{"compound": "wurtzite AlN", "system": "Y_{Al}–Hf_{Al} complex, charge -1, spin 1, about Cs symmetry, nucleus: Al with 4 N at 1.86 to 1.93 Å, 3.05 Å from the atom with the most spin", "method": "r2SCAN on HSE06 geometries", "remark": "the isotropic part lacks core polarization", "isotropic ²⁷Al hyperfine coupling a [MHz]": 18.0, "axial ²⁷Al hyperfine coupling b (A∥ = a + 2b) [MHz]": 0.70}
{"compound": "alpha-Al2O3", "space_group": "R-3c", "system": "F on O's site next to F on O's site, charge -1, spin 1/2, about C1 symmetry, nucleus: Al with 5 O at 1.84 to 2.06 Å, 2.61 Å from the atom with the most spin", "method": "DD-PBE0 on HSE06 geometries", "remark": "this charge is never the stable one; the isotropic part lacks core polarization", "isotropic ²⁷Al hyperfine coupling a [MHz]": 551, "axial ²⁷Al hyperfine coupling b (A∥ = a + 2b) [MHz]": 22.3}